1. 4H-SiC (space group P63mc), B on C's site next to Mg on Si's site, 4H polytype, charge -2, spin 1/2, on the quasi-cubic site of C and the quasi-cubic site of Si, about C3v symmetry, nucleus: C with 4 Si at 1.89 to 1.91 Å, 5.23 Å from the atom with the most spin: HSE06 ¹³C hyperfine A-tensor eigenvalue closest to zero 7.54 MHz, intermediate-magnitude principal value of the ¹³C hyperfine tensor 7.54 MHz, principal ¹³C hyperfine coupling constant of largest magnitude 8.03 MHz, core spin-polarisation contribution to the ¹³C Fermi contact term 0.18 MHz